* RuO2 (C2/m): r²SCAN bulk modulus 181 GPa [lab value: RuO2 (rutile, P42/mnm): bulk modulus 270 GPa (isothermal)]
* rhombohedral Sc-Co-Ga compound Sc₂Co₃Ga (#166): r²SCAN bulk modulus 124 GPa
* monoclinic MgBeSe₂ (magnesium beryllium selenide) (#8): r²SCAN bulk modulus 62 GPa
* orthorhombic Pd-Pt-Zn compound Pd₂Pt₃Zn₃ (#71): r²SCAN bulk modulus 190 GPa
* La2IrCuGe4 (Amm2): r²SCAN bulk modulus 99 GPa
* tetragonal Pb₂InI₅ (lead indium iodide) (#140): r2SCAN+rVV10 bulk modulus 21 GPa
* rhombohedral La-Ru-Rh-Au compound La₆Ru₂RhAu (#146): r²SCAN bulk modulus 37 GPa
* triclinic GaPTeSe₃ (#1): r2SCAN+rVV10 bulk modulus 24 GPa
* hexagonal CsK₄CuAs₂ (cesium potassium copper arsenide) (#194): r2SCAN+rVV10 bulk modulus 19 GPa
* monoclinic Cu₂ZnTeO₆ (#15): r²SCAN bulk modulus 136 GPa
* orthorhombic La-Mg-Zn compound LaMg₅Zn₂ (#71): r²SCAN bulk modulus 47 GPa
* LaPt6Ge3Si (P-6m2): r²SCAN bulk modulus 186 GPa